We ran DFT-LDA on Ge1 Si2 Zr3 (space group C2/c) and found that its electronic density of states near the Fermi level (within about 0.4 eV) is 0.362 states/eV per atom.
When the (110) surface of Al5 Ni1 Rh2 Ru2 (space group P4mm) (4.2 Å slab) is calculated with r2SCAN meta-GGA, the E_surf is 2.35 J m⁻².